Crystal  System  Theory  Remark  1σ of the O 1s CLS (N = 27 sites) [eV]
amorphous gallium-zinc oxide (5:1 Ga:Zn)  O atom (of those within 4 Å) whose 1s level changes most at an O vacancy holding one H (charge -1; with two electrons trapped on metals)  r²SCAN ΔSCF  not checked against measurements; a learned potential made the glass; some sites include a lasting rearrangement of the glass  0.48